Relaxed structures from a DFT study of Re on Zr's site in HfZrO4 (P-1)

They can include metastable forms and reference structures, such as a clean host or a free molecule. Learned potentials proposed many of the starting structures, and made any amorphous part.

A periodic cell (Hf12O48ReZr11, charge +2, net moment 1 μB), relaxed in HSE06 with forces of up to 0.18 eV/Å left:
72
Lattice="-6.0065 5.1987 -5.2178 -6.0416 -5.2094 -5.2139 -3.3502 0.0228 10.493" pbc="T T T"
O -8.755 -0.867 -6.97
Re -10.242 0.256 -6.735
Hf -7.37 -2.429 -6.27
O -9.158 1.596 -6.064
O -10.826 -1.168 -5.439
O -11.312 1.215 -5.163
O -6.278 -3.921 -5.061
O -6.259 1.267 -5.111
O -8.114 3.443 -4.466
O -8.1 -1.72 -4.421
Hf -9.8 -2.829 -4.104
Hf -9.835 2.407 -4.073
Zr -12.052 -0.215 -3.663
Zr -6.927 -0.209 -3.694
O -8.633 0.9 -3.406
O -5.376 -1.375 -2.713
O -10.481 -1.344 -2.734
O -5.273 3.932 -2.703
O -10.951 1.362 -2.479
O -5.792 1.368 -2.494
O -5.718 -3.938 -2.384
O -12.781 -0.891 -1.781
O -7.665 -0.876 -1.794
O -2.544 -0.949 -1.822
O -7.653 4.287 -1.838
Zr -14.473 0.227 -1.456
Zr -9.36 0.231 -1.502
Zr -4.227 0.213 -1.512
Hf -6.437 2.831 -1.093
Hf -6.5 -2.362 -1.045
O -8.163 1.735 -0.778
O -3.019 1.689 -0.777
O -8.177 -3.496 -0.74
O -10.028 -1.261 -0.084
O -4.907 -1.277 -0.092
O -5.341 1.306 0.137
O -10.487 1.269 0.161
O -7.218 -1.72 0.83
O -7.141 3.485 0.797
O -12.345 -1.692 0.858
Hf -8.947 -2.815 1.138
Hf -8.897 2.398 1.106
Zr -0.918 -0.255 1.516
Zr -11.145 -0.2 1.542
Zr -6.029 -0.197 1.555
O -2.569 0.913 1.848
O -7.732 -4.295 1.871
O -7.745 0.892 1.858
O -12.931 0.853 1.999
O -4.453 -1.331 2.523
O -9.548 3.855 2.547
O -9.707 -1.334 2.566
O -10.048 -3.864 2.805
O -10.077 1.343 2.772
O -4.9 1.345 2.765
O -6.784 -0.894 3.441
Zr -3.335 0.226 3.739
Zr -8.469 0.239 3.756
Hf -5.582 -2.373 4.176
Hf -10.642 2.837 4.156
Hf -5.553 2.822 4.165
O -7.268 -3.513 4.534
O -7.278 1.734 4.486
O -4.008 -1.263 5.145
O -9.13 -1.265 5.157
O -9.134 3.943 5.155
O -4.46 1.284 5.39
O -6.322 -1.728 6.074
Hf -8.051 -2.763 6.356
Hf -8.003 2.408 6.366
Zr -5.128 -0.211 6.793
O -6.835 0.894 7.095

A periodic cell (Hf12O48ReZr11, charge +1, net moment 2 μB), relaxed in HSE06 with forces of up to 0.11 eV/Å left:
72
Lattice="-6.0065 5.1987 -5.2178 -6.0416 -5.2094 -5.2139 -3.3502 0.0228 10.493" pbc="T T T"
O -8.672 -0.843 -6.973
Re -10.285 0.224 -6.76
Hf -7.383 -2.395 -6.286
Hf -7.354 2.793 -6.317
O -9.099 1.65 -6.032
O -10.871 -1.209 -5.364
O -11.332 1.199 -5.19
O -6.284 -3.92 -5.08
O -6.249 1.269 -5.103
O -8.101 -1.727 -4.404
O -8.107 3.454 -4.431
Hf -9.822 -2.814 -4.107
Hf -9.818 2.377 -4.126
Zr -12.049 -0.221 -3.666
Zr -6.927 -0.207 -3.696
O -8.631 0.89 -3.384
O -10.48 -1.343 -2.706
O -5.366 -1.347 -2.72
O -5.258 3.936 -2.677
O -10.955 1.353 -2.49
O -5.801 1.385 -2.49
O -5.786 -3.897 -2.44
O -12.791 -0.888 -1.777
O -7.658 -0.869 -1.787
O -2.534 -0.897 -1.81
O -7.64 4.307 -1.821
Zr -14.497 0.224 -1.459
Zr -9.363 0.233 -1.49
Zr -4.234 0.225 -1.509
Hf -6.486 -2.371 -1.065
Hf -6.443 2.835 -1.067
O -8.191 -3.483 -0.76
O -8.173 1.738 -0.769
O -3.042 1.723 -0.787
O -10.03 -1.257 -0.074
O -4.91 -1.274 -0.104
O -5.354 1.292 0.14
O -10.5 1.275 0.163
O -7.211 -1.735 0.832
O -7.171 3.484 0.818
O -12.353 -1.685 0.858
Hf -8.947 -2.812 1.131
Hf -8.914 2.398 1.12
Zr -6.025 -0.213 1.548
Zr -0.911 -0.223 1.517
Zr -11.155 -0.194 1.568
O -2.595 0.897 1.829
O -7.744 -4.305 1.86
O -7.743 0.887 1.855
O -12.908 0.898 1.997
O -4.453 -1.34 2.512
O -9.567 3.861 2.545
O -9.669 -1.326 2.554
O -10.059 -3.848 2.794
O -10.06 1.349 2.774
O -4.911 1.349 2.763
O -6.781 -0.889 3.442
Zr -3.344 0.225 3.73
Zr -8.47 0.244 3.758
Hf -5.582 -2.376 4.17
Hf -5.553 2.832 4.171
O -7.279 -3.506 4.522
O -7.275 1.738 4.485
O -4.012 -1.261 5.137
O -9.139 -1.255 5.154
O -9.139 3.949 5.17
O -4.467 1.284 5.385
O -6.33 -1.717 6.07
Hf -8.06 -2.772 6.362
Hf -8.017 2.415 6.361
Zr -5.135 -0.207 6.789
O -6.845 0.902 7.09

A periodic cell (Hf12O48ReZr11, net moment 3 μB), relaxed in HSE06 with forces of up to 0.15 eV/Å left:
72
Lattice="-6.0065 5.1987 -5.2178 -6.0416 -5.2094 -5.2139 -3.3502 0.0228 10.493" pbc="T T T"
O -8.517 -0.9 -7.019
Re -10.19 0.113 -6.929
Hf -7.346 -2.416 -6.29
Hf -7.402 2.765 -6.307
O -9.149 1.626 -6.036
O -10.901 -1.156 -5.358
O -6.27 -3.943 -5.073
O -6.25 1.249 -5.103
O -11.519 1.412 -4.912
O -8.092 -1.738 -4.405
O -8.119 3.449 -4.441
Hf -9.828 -2.791 -4.115
Hf -9.849 2.351 -4.111
Zr -12.037 -0.173 -3.674
Zr -6.923 -0.228 -3.681
O -8.625 0.878 -3.378
O -5.345 -1.359 -2.713
O -10.475 -1.34 -2.706
O -5.258 3.878 -2.725
O -5.8 1.372 -2.484
O -5.79 -3.913 -2.43
O -10.916 1.334 -2.406
O -12.792 -0.881 -1.766
O -7.639 -0.884 -1.788
O -2.539 -0.899 -1.811
O -7.641 4.306 -1.831
Zr -14.499 0.208 -1.453
Zr -9.329 0.229 -1.474
Zr -4.237 0.232 -1.505
Hf -6.428 2.857 -1.054
Hf -6.441 -2.412 -1.039
O -8.193 -3.485 -0.768
O -8.147 1.741 -0.757
O -3.043 1.736 -0.796
O -10.028 -1.266 -0.084
O -4.903 -1.23 -0.097
O -5.355 1.317 0.142
O -10.465 1.278 0.18
O -12.344 -1.705 0.848
O -7.257 -1.67 0.819
O -7.179 3.511 0.818
Hf -8.928 -2.82 1.123
Hf -8.899 2.407 1.129
Zr -11.098 -0.225 1.542
Zr -6.026 -0.21 1.542
Zr -0.918 -0.233 1.514
O -2.607 0.891 1.812
O -7.778 -4.317 1.875
O -12.837 0.898 1.875
O -7.728 0.911 1.867
O -9.581 -1.347 2.541
O -4.463 -1.346 2.515
O -9.579 3.853 2.544
O -10.075 -3.863 2.796
O -10.051 1.334 2.782
O -4.907 1.354 2.76
O -6.763 -0.88 3.446
Zr -3.344 0.23 3.722
Zr -8.468 0.232 3.756
Hf -5.577 -2.38 4.179
Hf -5.556 2.836 4.159
O -7.297 -3.482 4.493
O -7.272 1.732 4.472
O -4.004 -1.256 5.135
O -9.123 -1.267 5.163
O -9.153 3.93 5.159
O -4.468 1.281 5.378
O -6.322 -1.72 6.072
Hf -8.021 2.394 6.342
Hf -8.052 -2.788 6.375
Zr -5.13 -0.21 6.788
O -6.847 0.89 7.079

A periodic cell (Hf12O48ReZr11, charge -1, net moment 2 μB), relaxed in HSE06 with forces of up to 0.18 eV/Å left:
72
Lattice="-6.0065 5.1987 -5.2178 -6.0416 -5.2094 -5.2139 -3.3502 0.0228 10.493" pbc="T T T"
Re -10.116 0.098 -7.053
O -8.391 -0.905 -6.897
Hf -7.308 -2.451 -6.287
Hf -7.412 2.762 -6.322
O -9.143 1.633 -6.061
O -10.905 -1.18 -5.361
O -6.262 -3.962 -5.089
O -6.265 1.24 -5.106
O -11.546 1.432 -4.889
O -8.056 -1.804 -4.352
O -8.113 3.437 -4.446
Hf -9.832 -2.787 -4.124
Hf -9.848 2.335 -4.132
Zr -12.035 -0.184 -3.695
Zr -6.948 -0.233 -3.674
O -8.646 0.855 -3.387
O -5.259 3.863 -2.758
O -10.476 -1.347 -2.707
O -5.349 -1.347 -2.712
O -5.82 -3.902 -2.471
O -5.813 1.367 -2.487
O -10.924 1.315 -2.407
O -12.796 -0.887 -1.772
O -7.646 -0.88 -1.772
O -2.545 -0.898 -1.824
O -7.64 4.306 -1.834
Zr -14.497 0.202 -1.481
Zr -4.243 0.234 -1.514
Zr -9.354 0.216 -1.449
Hf -6.438 -2.432 -1.06
Hf -6.422 2.865 -1.059
O -8.206 -3.483 -0.792
O -8.15 1.733 -0.765
O -3.041 1.735 -0.804
O -10.058 -1.282 -0.076
O -4.9 -1.238 -0.112
O -5.358 1.305 0.132
O -10.473 1.273 0.179
O -7.26 -1.678 0.805
O -7.192 3.504 0.804
O -12.376 -1.728 0.851
Hf -8.942 -2.805 1.116
Hf -8.92 2.378 1.118
Zr -6.027 -0.225 1.531
Zr -0.91 -0.234 1.509
Zr -11.232 -0.241 1.658
O -7.792 -4.337 1.841
O -2.629 0.855 1.787
O -12.801 1.054 1.786
O -7.721 0.907 1.852
O -9.519 -1.367 2.547
O -4.464 -1.367 2.5
O -9.591 3.842 2.522
O -4.91 1.354 2.749
O -10.084 -3.877 2.773
O -10.05 1.332 2.785
O -6.751 -0.872 3.429
Zr -8.483 0.212 3.73
Zr -3.351 0.225 3.706
Hf -5.582 -2.394 4.167
Hf -5.561 2.829 4.158
O -7.329 -3.453 4.44
O -7.283 1.722 4.462
O -4.005 -1.261 5.119
O -9.157 3.925 5.136
O -9.126 -1.258 5.166
O -4.479 1.274 5.365
O -6.347 -1.674 6.027
Hf -8.05 2.37 6.333
Hf -8.087 -2.751 6.36
Zr -5.135 -0.215 6.772
O -6.856 0.891 7.074

A periodic cell (Hf12O48ReZr11, charge -2, net moment 1 μB), relaxed in HSE06 with forces of up to 0.20 eV/Å left:
72
Lattice="-6.0065 5.1987 -5.2178 -6.0416 -5.2094 -5.2139 -3.3502 0.0228 10.493" pbc="T T T"
Re -10.097 0.144 -7.102
O -8.434 -0.935 -6.762
Hf -7.306 -2.442 -6.268
Hf -7.394 2.799 -6.291
O -9.114 1.708 -6.057
O -10.904 -1.196 -5.324
O -6.28 -3.949 -5.097
O -6.261 1.26 -5.08
O -11.529 1.429 -4.898
O -8.098 3.457 -4.412
O -8.03 -1.825 -4.288
Hf -9.829 -2.779 -4.103
Hf -9.835 2.347 -4.134
Zr -12.035 -0.176 -3.689
Zr -6.954 -0.214 -3.647
O -8.653 0.86 -3.377
O -5.29 3.839 -2.76
O -10.479 -1.33 -2.696
O -5.349 -1.324 -2.681
O -5.875 -3.862 -2.486
O -5.812 1.368 -2.459
O -10.933 1.328 -2.401
O -2.527 -0.863 -1.797
O -7.635 4.328 -1.798
O -7.638 -0.852 -1.736
O -12.782 -0.848 -1.742
Zr -14.49 0.231 -1.475
Zr -4.242 0.242 -1.49
Zr -9.373 0.221 -1.419
Hf -6.441 -2.424 -1.044
Hf -6.412 2.883 -1.042
O -8.206 -3.468 -0.778
O -8.158 1.747 -0.753
O -3.045 1.732 -0.778
O -10.012 -1.307 -0.107
O -4.899 -1.227 -0.09
O -10.492 1.29 0.187
O -5.364 1.307 0.155
O -7.249 -1.68 0.843
O -7.197 3.506 0.829
O -12.334 -1.776 0.886
Hf -8.965 -2.774 1.133
Hf -8.939 2.381 1.122
Zr -0.877 -0.21 1.54
Zr -6.029 -0.213 1.557
O -13.007 0.952 1.599
O -7.801 -4.335 1.832
Zr -11.369 -0.207 1.845
O -2.639 0.848 1.807
O -7.739 0.908 1.86
O -4.467 -1.361 2.516
O -9.582 3.859 2.533
O -9.521 -1.363 2.588
O -10.093 -3.866 2.773
O -10.07 1.358 2.811
O -4.911 1.373 2.765
O -6.735 -0.822 3.472
Zr -8.493 0.232 3.742
Zr -3.349 0.238 3.722
Hf -5.586 -2.394 4.183
Hf -5.553 2.851 4.185
O -7.378 -3.365 4.383
O -7.297 1.753 4.458
O -4.009 -1.249 5.136
O -9.135 -1.222 5.189
O -9.137 3.955 5.152
O -4.481 1.274 5.375
O -6.335 -1.701 6.073
Hf -8.128 -2.705 6.361
Hf -8.037 2.384 6.352
Zr -5.131 -0.206 6.785
O -6.869 0.874 7.08

A periodic cell (Hf12O48ReZr11, charge -3), relaxed in HSE06:
72
Lattice="-6.0065 5.1987 -5.2178 -6.0416 -5.2094 -5.2139 -3.3502 0.0228 10.493" pbc="T T T"
Re -10.041 0.425 -7.333
O -8.418 -0.743 -6.848
Hf -7.35 -2.354 -6.305
Hf -7.392 2.791 -6.293
O -9.095 1.717 -6.004
O -6.331 -3.925 -5.166
O -10.971 -1.331 -5.181
O -6.236 1.252 -5.078
O -11.484 1.359 -4.935
O -8.078 3.44 -4.393
O -8.063 -1.78 -4.34
Hf -9.834 -2.777 -4.112
Hf -9.805 2.329 -4.124
Zr -12.029 -0.205 -3.667
Zr -6.902 -0.239 -3.657
O -8.612 0.849 -3.359
O -10.451 -1.335 -2.66
O -5.315 -1.321 -2.675
O -5.251 3.867 -2.721
O -5.945 -3.828 -2.57
O -5.789 1.381 -2.463
O -10.905 1.326 -2.411
O -2.496 -0.838 -1.774
O -7.606 4.323 -1.8
O -7.603 -0.881 -1.74
O -12.749 -0.834 -1.696
Zr -4.232 0.221 -1.497
Zr -9.333 0.204 -1.43
Zr -14.468 0.265 -1.423
Hf -6.389 -2.444 -1.05
Hf -6.39 2.883 -1.03
O -8.172 -3.476 -0.773
O -3.08 1.801 -0.84
O -8.144 1.733 -0.743
O -9.97 -1.309 -0.114
O -4.869 -1.263 -0.084
O -5.355 1.246 0.151
O -10.498 1.292 0.175
O -7.242 3.512 0.848
O -7.21 -1.708 0.866
O -12.234 -1.885 0.951
Hf -8.949 -2.781 1.145
O -13.315 0.517 1.101
Hf -8.928 2.388 1.131
Zr -0.825 -0.206 1.517
Zr -6.013 -0.219 1.561
Zr -11.385 -0.123 1.715
O -7.794 -4.349 1.845
O -2.627 0.829 1.785
O -7.719 0.896 1.855
O -4.451 -1.367 2.52
O -9.568 3.882 2.54
O -9.528 -1.333 2.572
O -10.096 -3.833 2.754
O -10.012 1.385 2.792
O -4.892 1.375 2.763
O -6.69 -0.771 3.511
Zr -3.303 0.239 3.708
Zr -8.485 0.232 3.752
Hf -5.56 -2.382 4.163
Hf -5.529 2.835 4.204
O -7.384 -3.264 4.278
O -7.294 1.782 4.453
O -3.986 -1.246 5.13
O -9.14 3.926 5.149
O -9.118 -1.237 5.205
O -4.448 1.26 5.363
O -6.249 -1.805 6.12
Hf -8.03 -2.802 6.355
Hf -8.009 2.405 6.369
Zr -5.104 -0.2 6.792
O -6.88 0.815 7.045

A periodic cell (Hf12O48ReZr11, charge -4, net moment 1 μB), relaxed in HSE06 with forces of up to 0.12 eV/Å left:
72
Lattice="-6.0065 5.1987 -5.2178 -6.0416 -5.2094 -5.2139 -3.3502 0.0228 10.493" pbc="T T T"
Re -10.145 0.369 -7.223
O -8.562 -0.84 -7.008
Hf -7.344 -2.342 -6.32
Hf -7.39 2.809 -6.281
O -9.128 1.729 -6.017
O -10.972 -1.339 -5.199
O -6.227 -3.891 -5.07
O -6.277 1.292 -5.069
O -11.529 1.387 -4.884
O -8.105 -1.754 -4.38
O -8.107 3.459 -4.389
Hf -9.837 -2.801 -4.102
Hf -9.845 2.329 -4.094
Hf -4.634 -3.072 -3.878
Zr -12.046 -0.256 -3.707
Zr -6.912 -0.254 -3.668
O -8.634 0.855 -3.369
O -10.445 -1.372 -2.664
O -5.35 -1.374 -2.663
O -5.287 3.867 -2.677
O -5.803 1.354 -2.462
O -6.013 -3.884 -2.384
O -10.961 1.259 -2.384
O -12.78 -0.921 -1.807
O -7.641 -0.888 -1.763
O -2.546 -0.875 -1.795
O -7.647 4.3 -1.765
Zr -4.245 0.209 -1.495
Zr -14.387 0.307 -1.467
Zr -9.366 0.204 -1.423
Hf -6.472 -2.408 -0.992
Hf -6.419 2.841 -1.026
O -8.133 1.7 -0.756
O -3.057 1.745 -0.805
O -8.243 -3.447 -0.733
O -10.017 -1.302 -0.102
O -4.895 -1.256 -0.071
O -12.885 0.983 0.057
O -5.351 1.237 0.166
O -10.41 1.289 0.182
O -7.201 3.398 0.836
O -12.352 -1.755 0.874
O -7.234 -1.676 0.886
Hf -8.945 2.393 1.135
Hf -8.887 -2.82 1.294
Zr -0.864 -0.214 1.546
O -7.932 -4.627 1.629
Zr -6.005 -0.214 1.617
Zr -11.442 -0.054 1.592
O -2.629 0.84 1.832
O -7.748 0.879 1.871
O -4.491 -1.404 2.527
O -9.657 -1.279 2.537
O -9.6 3.854 2.581
O -10.15 -3.872 2.805
O -10.085 1.381 2.797
O -4.9 1.352 2.786
O -7.698 -2.979 3.365
O -6.667 -0.692 3.588
Zr -8.509 0.232 3.755
Zr -3.349 0.209 3.789
Hf -5.874 -2.552 4.199
Hf -5.524 2.828 4.204
O -7.331 1.794 4.471
O -4.033 -1.259 5.172
O -9.211 -1.169 5.157
O -9.146 3.971 5.191
O -4.5 1.276 5.416
O -6.359 -1.823 6.121
Hf -8.042 2.411 6.36
Zr -5.126 -0.233 6.776
O -6.889 0.847 7.052

A periodic cell (Hf12O48ReZr11, charge -5), relaxed in HSE06:
72
Lattice="-6.0065 5.1987 -5.2178 -6.0416 -5.2094 -5.2139 -3.3502 0.0228 10.493" pbc="T T T"
Re -10.182 0.399 -7.283
O -8.547 -0.812 -6.95
Hf -7.359 -2.319 -6.327
Hf -7.398 2.809 -6.266
O -9.114 1.737 -5.991
O -10.98 -1.349 -5.191
O -6.234 -3.89 -5.105
O -6.269 1.289 -5.061
O -11.53 1.386 -4.872
O -8.1 -1.767 -4.363
O -8.089 3.452 -4.371
Hf -9.833 -2.813 -4.099
Hf -9.825 2.325 -4.098
Hf -4.658 -3.051 -3.889
Zr -12.051 -0.258 -3.709
Zr -6.913 -0.256 -3.663
O -8.633 0.846 -3.354
O -10.447 -1.375 -2.665
O -5.345 -1.349 -2.666
O -5.28 3.829 -2.673
O -5.807 1.346 -2.456
O -6.113 -3.839 -2.441
O -10.957 1.248 -2.377
O -12.777 -0.919 -1.807
O -7.631 -0.892 -1.755
O -2.54 -0.867 -1.791
O -7.632 4.304 -1.749
Zr -4.242 0.209 -1.494
Zr -14.391 0.317 -1.469
Zr -9.366 0.19 -1.408
Hf -6.441 -2.421 -0.998
Hf -6.418 2.837 -1.02
O -8.136 1.695 -0.754
O -3.067 1.752 -0.808
O -8.231 -3.453 -0.731
O -9.987 -1.333 -0.116
O -4.878 -1.259 -0.071
O -12.897 1.003 0.037
O -5.354 1.228 0.168
O -10.422 1.287 0.183
O -7.206 3.387 0.845
O -12.344 -1.771 0.869
O -7.225 -1.675 0.881
Hf -8.955 2.384 1.138
Hf -8.884 -2.809 1.288
O -7.938 -4.631 1.622
Zr -6.004 -0.222 1.62
Zr -0.811 -0.2 1.562
Zr -11.534 -0.016 1.64
O -2.647 0.823 1.827
O -7.748 0.874 1.867
O -4.491 -1.411 2.529
O -9.645 -1.278 2.545
O -9.604 3.859 2.574
O -10.154 -3.859 2.79
O -10.072 1.393 2.81
O -4.903 1.353 2.788
O -7.692 -2.977 3.336
O -6.668 -0.696 3.584
Zr -8.518 0.225 3.75
Zr -3.335 0.212 3.783
Hf -5.876 -2.559 4.196
Hf -5.522 2.83 4.209
O -7.327 1.785 4.463
O -4.026 -1.264 5.166
O -9.208 -1.171 5.165
O -9.126 3.968 5.185
O -4.497 1.268 5.407
O -6.353 -1.815 6.114
Hf -8.035 2.408 6.355
Zr -5.12 -0.233 6.771
O -6.886 0.845 7.053

A periodic cell (Hf12O48ReZr11, charge -1), relaxed in HSE06 with forces of up to 0.18 eV/Å left:
72
Lattice="-6.0065 5.1987 -5.2178 -6.0416 -5.2094 -5.2139 -3.3502 0.0228 10.493" pbc="T T T"
O -8.591 -0.863 -6.983
Re -10.335 0.224 -6.773
Hf -7.397 -2.363 -6.297
Hf -7.395 2.793 -6.286
O -9.068 1.733 -5.992
O -10.896 -1.287 -5.261
O -6.277 -3.932 -5.112
O -11.412 1.255 -5.114
O -6.243 1.267 -5.079
O -8.089 -1.749 -4.376
O -8.098 3.469 -4.4
Hf -9.842 -2.799 -4.099
Hf -9.796 2.349 -4.144
Zr -12.03 -0.216 -3.67
Zr -6.917 -0.223 -3.671
O -8.617 0.875 -3.36
O -10.47 -1.339 -2.664
O -5.334 -1.341 -2.709
O -5.316 3.851 -2.696
O -5.934 -3.854 -2.528
O -10.94 1.338 -2.457
O -5.808 1.356 -2.462
O -12.801 -0.883 -1.774
O -7.643 -0.879 -1.766
O -2.517 -0.855 -1.8
O -7.665 4.318 -1.8
Zr -14.516 0.233 -1.467
Zr -9.345 0.236 -1.462
Zr -4.241 0.231 -1.496
Hf -6.444 -2.417 -1.077
Hf -6.414 2.883 -1.058
O -8.21 -3.467 -0.765
O -3.057 1.735 -0.783
O -8.161 1.742 -0.749
O -4.905 -1.269 -0.1
O -10.037 -1.249 -0.057
O -10.499 1.287 0.18
O -5.367 1.275 0.151
O -7.223 -1.718 0.832
O -7.215 3.52 0.821
O -12.365 -1.687 0.856
Hf -8.948 -2.802 1.131
Hf -8.919 2.405 1.13
Zr -6.024 -0.223 1.548
Zr -0.878 -0.207 1.545
Zr -11.19 -0.188 1.624
O -2.634 0.864 1.813
O -7.749 -4.294 1.861
O -12.905 0.926 1.944
O -7.736 0.902 1.862
O -4.471 -1.349 2.513
O -9.572 3.884 2.531
O -9.616 -1.317 2.552
O -10.072 -3.827 2.779
O -10.046 1.368 2.79
O -4.932 1.364 2.769
O -6.783 -0.882 3.451
Zr -3.349 0.233 3.714
Zr -8.478 0.25 3.763
Hf -5.581 -2.376 4.172
Hf -5.561 2.847 4.184
O -7.287 -3.489 4.503
O -7.278 1.741 4.485
O -4.02 -1.253 5.132
O -9.142 -1.245 5.163
O -9.127 3.957 5.168
O -4.477 1.291 5.384
O -6.335 -1.702 6.067
Hf -8.068 -2.798 6.378
Hf -8.042 2.42 6.378
Zr -5.144 -0.199 6.79
O -6.852 0.911 7.09

A periodic cell (Hf12O48ReZr11, charge +3), relaxed in DD-RSH-CAM with forces of up to 0.22 eV/Å left:
72
Lattice="-6.0065 5.1987 -5.2178 -6.0416 -5.2094 -5.2139 -3.3502 0.0228 10.493" pbc="T T T"
O -8.816 -0.809 -6.995
Re -10.257 0.26 -6.713
Hf -7.34 -2.456 -6.25
O -9.166 1.536 -6.099
O -10.876 -1.049 -5.55
O -11.294 1.257 -5.111
O -6.255 1.269 -5.116
O -6.272 -3.91 -5.035
O -8.127 -1.686 -4.458
O -8.132 3.445 -4.509
Hf -9.763 -2.865 -4.069
Hf -9.847 2.432 -4.04
Zr -6.936 -0.206 -3.694
Zr -12.091 -0.186 -3.636
O -8.627 0.926 -3.395
O -10.508 -1.341 -2.784
O -5.402 -1.396 -2.706
O -5.288 3.925 -2.738
O -5.782 1.35 -2.49
O -10.944 1.366 -2.459
O -5.682 -3.985 -2.298
O -7.676 4.243 -1.884
O -2.552 -0.961 -1.837
O -12.795 -0.898 -1.794
O -7.695 -0.896 -1.825
Zr -9.369 0.225 -1.512
Zr -4.217 0.216 -1.509
Zr -14.466 0.233 -1.444
Hf -6.479 2.795 -1.11
Hf -6.517 -2.334 -1.015
O -8.161 1.71 -0.763
O -3.014 1.702 -0.762
O -8.154 -3.522 -0.703
O -10.049 -1.26 -0.104
O -4.922 -1.254 -0.081
O -10.474 1.278 0.163
O -5.32 1.347 0.152
O -12.351 -1.686 0.841
O -7.252 -1.669 0.812
O -7.136 3.518 0.758
Hf -8.959 -2.802 1.145
Hf -8.893 2.407 1.105
Zr -0.929 -0.293 1.496
Zr -11.158 -0.184 1.508
Zr -6.039 -0.176 1.565
O -7.727 -4.255 1.911
O -7.731 0.931 1.889
O -2.534 0.926 1.881
O -12.972 0.829 1.981
O -4.469 -1.324 2.528
O -9.552 3.86 2.542
O -9.767 -1.328 2.569
O -10.033 -3.872 2.824
O -10.082 1.343 2.771
O -4.867 1.333 2.786
O -6.804 -0.902 3.418
Zr -8.473 0.244 3.757
Zr -3.322 0.222 3.761
Hf -10.615 2.851 4.141
Hf -5.589 -2.361 4.178
Hf -5.561 2.815 4.161
O -7.269 1.716 4.503
O -7.261 -3.518 4.552
O -4.013 -1.259 5.144
O -9.146 3.945 5.143
O -9.133 -1.267 5.157
O -4.446 1.291 5.405
O -6.327 -1.705 6.059
Hf -8.033 -2.74 6.349
Hf -7.991 2.396 6.362
Zr -5.127 -0.202 6.797
O -6.82 0.906 7.123

A periodic cell (Hf12O48ReZr11, charge +2, net moment 1 μB), relaxed in DD-RSH-CAM with forces of up to 0.28 eV/Å left:
72
Lattice="-6.0065 5.1987 -5.2178 -6.0416 -5.2094 -5.2139 -3.3502 0.0228 10.493" pbc="T T T"
O -8.777 -0.879 -6.989
Re -10.242 0.261 -6.73
Hf -7.374 -2.428 -6.271
O -9.151 1.57 -6.046
O -10.834 -1.164 -5.457
O -11.299 1.217 -5.155
O -6.267 -3.918 -5.051
O -6.247 1.269 -5.102
O -8.126 3.457 -4.489
O -8.11 -1.702 -4.441
Hf -9.792 -2.831 -4.099
Hf -9.832 2.407 -4.069
Zr -12.056 -0.216 -3.664
Zr -6.932 -0.211 -3.695
O -8.617 0.919 -3.384
O -5.391 -1.373 -2.721
O -10.495 -1.342 -2.744
O -5.292 3.933 -2.717
O -10.935 1.359 -2.47
O -5.776 1.362 -2.485
O -5.7 -3.942 -2.37
O -7.669 4.263 -1.864
O -2.557 -0.967 -1.845
O -12.798 -0.912 -1.806
O -7.682 -0.898 -1.818
Zr -14.468 0.229 -1.455
Zr -9.355 0.232 -1.499
Zr -4.219 0.214 -1.51
Hf -6.437 2.833 -1.097
Hf -6.504 -2.361 -1.045
O -8.149 1.714 -0.757
O -3.003 1.666 -0.751
O -8.162 -3.518 -0.716
O -10.042 -1.262 -0.092
O -4.919 -1.277 -0.099
O -5.328 1.311 0.146
O -10.476 1.27 0.172
O -12.359 -1.672 0.834
O -7.234 -1.693 0.806
O -7.152 3.508 0.773
Hf -8.944 -2.816 1.14
Hf -8.893 2.398 1.106
Zr -0.921 -0.26 1.512
Zr -11.156 -0.2 1.542
Zr -6.033 -0.196 1.555
O -7.714 -4.272 1.895
O -7.727 0.916 1.883
O -2.55 0.93 1.872
O -12.922 0.869 2.021
O -4.468 -1.33 2.514
O -9.564 3.859 2.537
O -9.728 -1.332 2.558
O -10.032 -3.866 2.814
O -10.061 1.34 2.78
O -4.882 1.341 2.775
O -6.801 -0.914 3.417
Zr -3.328 0.225 3.741
Zr -8.465 0.241 3.758
Hf -5.586 -2.373 4.175
Hf -10.644 2.837 4.151
Hf -5.558 2.822 4.163
O -7.264 1.712 4.51
O -7.255 -3.533 4.557
O -9.14 -1.268 5.149
O -4.019 -1.265 5.136
O -9.147 3.941 5.143
O -4.447 1.284 5.398
O -6.337 -1.703 6.049
Hf -8.049 -2.763 6.357
Hf -8 2.408 6.369
Zr -5.133 -0.211 6.791
O -6.817 0.916 7.121
